Calculated properties

## CoNi3Cu2 (Pmn21), (100) surface, 7.4 Å film
DFT (r2SCAN) results
surface energy: 2.2 J/m²

## Br2Cl4Cs2Ge(101) slab (I4/mmm, no. 139), 11.9 Å thick layer
SCAN+rVV10 results
remark: doubtful: it includes the strain energy of another functional's geometry
surface energy: 0.1 J/m²

## ErH3O3 (P63/m), (0001) surface, 3.5 Å film
hybrid DFT (HSE06) results
remark: not the ground state; doubtful: it includes the strain energy of another functional's geometry
surface energy: 0.2 J/m²

## K3LaF6 (potassium lanthanum fluoride) (C2/m, no. 12), (010) face, 13.3 Å thick layer
DFT (r2SCAN) results
surface energy: 0.2 J/m²

## Ni-Cu-Al compound Ni2CuAl (Pmmm, no. 47), (110) face, 4.1 Å thick layer
hybrid DFT (HSE06) results
remark: doubtful: it includes the strain energy of another functional's geometry
surface energy: 1.7 J/m²

## Au4Si (gold silicide) (C222_1, no. 20), (001) face, 3.9 Å thick layer
hybrid DFT (HSE06) results
remark: doubtful: it includes the strain energy of another functional's geometry
surface energy: 1.1 J/m²

## NaFeP (P4/nmm), (101) surface, 9.8 Å film
hybrid DFT (HSE06) results
remark: doubtful: it includes the strain energy of another functional's geometry
surface energy: -0.5 J/m²

## SrLaCoH6 (strontium lanthanum cobalt hydride) (F-43m, no. 216), (110) face, 7.7 Å thick layer
PET-OMat-S (machine-learned potential) results
surface energy: 0.6 J/m²

## Pt-Sn compound Pt8Sn (I4/mmm, no. 139), (001) face, 7.9 Å thick layer
hybrid DFT (HSE06) results
remark: doubtful: it includes the strain energy of another functional's geometry
surface energy: 1.8 J/m²

## Sc4FeTe (scandium iron telluride) (C2/c, no. 15), (001) face, 10.1 Å thick layer
HISS results
remark: doubtful: it includes the strain energy of another functional's geometry
surface energy: 1.4 J/m²

## NbPtSi (niobium platinum silicide) (Pnma, no. 62), (110) face, 6.6 Å thick layer
DFT-PBEsol results
remark: doubtful: this method may have relaxed the cell to another structure than the given one
surface energy: 2.5 J/m²

## SrAgBiSe3 (strontium silver bismuth selenide) (P2_1/m, no. 11), (010) face, 4.2 Å thick layer
r2SCAN+D3(BJ) results
surface energy: 0.6 J/m²

## Ca-Pd-Cu-Ga compound CaPdCuGa (R3m, no. 160), (11-20) face, 4.3 Å thick layer
DFT-PBEsol results
surface energy: 1.1 J/m²

## Sr-Pd-In compound SrPd2In (R-3m, no. 166), (11-20) face, 11.5 Å thick layer
SevenNet-0 (machine-learned potential) results
surface energy: 0.7 J/m²

## YNi6Ge6 (yttrium nickel germanide) (P6/mmm, no. 191), (10-11) face, 11.5 Å thick layer
DFT (r2SCAN) results
surface energy: 1.2 J/m²

## As2O8SiSr(100) slab (C2/m, no. 12), 11.8 Å thick layer
DFT (r2SCAN) results
surface energy: 2.1 J/m²

## V-Mo-Fe compound VMoFe2 (P4/mmm, no. 123), (110) face, 3.9 Å thick layer
DFT (r2SCAN) results
remark: doubtful
surface energy: 2.3 J/m²

## Zr2PdSi2 (Immm), (100) surface, 3.8 Å film
DFT (LDA) results
remark: doubtful: it includes the strain energy of another functional's geometry
surface energy: 2.5 J/m²

## Ca-Sc-Ni compound CaSc4Ni5 (P4/mmm, no. 123), (101) face, 12.4 Å thick layer
r2SCAN+rVV10 results
remark: doubtful: it includes the strain energy of another functional's geometry
surface energy: 1.9 J/m²

## ZrIrSi (zirconium iridium silicide) (Pnma, no. 62), (100) face, 6.5 Å thick layer
hybrid DFT (HSE06) results
remark: doubtful: it includes the strain energy of another functional's geometry
surface energy: 2.6 J/m²

## Ag-Cu-Al compound AgCu4Al3 (P3m1, no. 156), (11-20) face, 5.5 Å thick layer
DFT (r2SCAN) results
surface energy: 1.2 J/m²

## Ca2Rh2Sb (calcium rhodium antimonide) (C2/c, no. 15), (100) face, 14.4 Å thick layer
r2SCAN+SOC results
remark: doubtful: it includes the strain energy of another functional's geometry
surface energy: 1.2 J/m²

## TaCrN (P31m), (10-10) surface, 4.4 Å film
DFT (r2SCAN) results
surface energy: 2.3 J/m²

## AsBeHSr(11-20) slab (P3m1, no. 156), 9.9 Å thick layer
hybrid DFT (HSE06) results
surface energy: 0.8 J/m²